DFT results

Formula & Symmetry & System & Theory & Result & experiment \\
\hline
ordered Cd$_{0.5}$Zn$_{0.5}$Br$_{2}$ & - & ultrathin sheet & GGA-PBE & mean distance to the nearest neighbour 2.687 Å; height between the outermost atoms 3.088 Å; lattice constant a 3.922 Å; lattice constant b 6.834 Å; mean distance from the Br site to its 3 nearest neighbours 2.735 Å & - \\
Fe$_{2}$Pb & P6$_{3}$/mmc & on the lattice of Fe2Ge & GGA-PBEsol & net magnetic moment 1.1 μB per atom & - \\
LaLuAl$_{2}$O$_{6}$ & I$\bar{4}$2m & - & r²SCAN & volume 10 Å³ per atom & - \\
ordered In$_{0.5}$Ga$_{0.5}$P & P4/mmm & - & GGA-PBE & volume 21 Å³ per atom & - \\
ordered W$_{0.5}$Mo$_{0.5}$Te$_{2}$ & P$\bar{6}$m2 & -2.25% biaxial strain in the (0001) plane, other dimensions held & GLLB-SC & mean electron effective mass 0.40 electron masses & - \\
MgO & P63mc & - & HSE06 & calculated band gap 5.1 eV & MgO (Fm-3m): band gap 7.7 eV (approximate) \\
tetradymite-type Sb$_{2}$SeTe$_{2}$ & - & +2.25% biaxial strain in the (0001) plane, other dimensions held & MACE-MPA-0+D3(BJ) (machine-learned potential) & energy relative to the unstrained cell 8.132 meV/atom; mean in-plane stress, positive in tension 1.846 GPa & - \\
tetragonal barium iron arsenide & - & +2.4% biaxial strain in the (001) plane, other dimensions held & GGA-PBEsol & mean distance to the nearest neighbour 2.544 Å; shortest distance from As to its first shell of neighbours 2.321 Å; longest distance from As to its first shell of neighbours 2.321 Å & - \\
hexagonal close-packed iridium & - & +1% biaxial strain in the (0001) plane & GGA-PBEsol & lowest optical phonon at the zone centre (negative if imaginary) 126.6 cm⁻¹ & - \\
MgLaCrO$_{4}$ & P4/nmm & - & PBE+U & net magnetic moment 0.0 μB per atom & - \\
Sr$_{3}$VIr$_{2}$O$_{9}$ & P6$_{3}$/mmc & - & r²SCAN & net magnetic moment 0.1 μB per atom & - \\
MnN$_{2}$O$_{6}$ & Pa$\bar{3}$ & +2% uniaxial strain along [111], other dimensions held & GGA-PBEsol & mean distance to the nearest neighbour 1.362 Å; shortest distance from N to its first shell of neighbours 1.260 Å; longest distance from N to its first shell of neighbours 1.260 Å & - \\